the reaction Ir(MeCp)(cod)* → Ir(cyclo[CCH2CH2CHCHCH2CH2CH])(MeCp)* + H* on Ir(211) precovered with 7.7 NH per nm² (1.82 nm² cell, cod: 1,5-cyclooctadiene) was studied in harmonic transition-state theory on RPBE//rev-vdW-DF2 (remark: any barrier to entering the layer is left out; DFT didn't follow the whole path; may be too fast, as any rise to the separated fragments isn't counted), where its log10 of the reactive sticking coefficient at 300 °C, neglecting site blocking by the layer equals -45.4. Within harmonic transition-state theory on RPBE//rev-vdW-DF2, HCOOH* → CHOH* + O* on Mo(321) precovered with 10.8 F/nm² (1.11 nm² cell) (remark: any barrier to entering the layer is left out) is found to have a log10 of the reactive sticking coefficient at 300 °C, neglecting site blocking by the layer of -12.3. Within harmonic transition-state theory on rev-vdW-DF2, the reaction N2H4* → NH2NH* + H* on Ru(0001) precovered with 1.9 chd per nm² (1.59 nm² cell, chd: 1,3-cyclohexadiene) (remark: this method missed its lab check on clean surfaces' barriers; any barrier to entering the layer is left out) is found to have a log10 of the reactive sticking coefficient at 300 °C, neglecting site blocking by the layer of 0.0. Within harmonic transition-state theory on r2SCAN+rVV10//rev-vdW-DF2, the reaction Rh(EtCp)(cod)* → Rh(cyclo[C(CHCH3)CHCHCHCH])(cod)* + H* on Rh(111) precovered with 7.6 O per nm² (1.57 nm² cell, cod: 1,5-cyclooctadiene) (remark: the same calculation in rev-vdW-DF2 missed its lab check on clean surfaces' barriers; the layer has a lower arrangement that the search missed; the layer rearranges into a higher form than its reference, and a lower one may exist; the search may have missed a lower arrangement of the layer; any barrier to entering the layer is left out; the slab's lower magnetic state isn't used; may be too fast, as any rise to the separated fragments isn't counted) is found to have a log10 of the reactive sticking coefficient at 300 °C, neglecting site blocking by the layer of 0.0. the reaction Si2Cl6* → 2 SiCl3* on Ni/Si-terminated NiSi(111) precovered with 1.9 Me-amd per nm² (1.54 nm² cell, Me-amd: N,N'-dimethylacetamidinate) was studied in harmonic transition-state theory on RPBE//rev-vdW-DF2 (remark: the search may have missed a lower arrangement of the layer; only an estimate, as no saddle converged; may be too fast, as any rise to the separated fragments isn't counted), where its log10 of the reactive sticking coefficient at 300 °C, neglecting site blocking by the layer equals -21.3.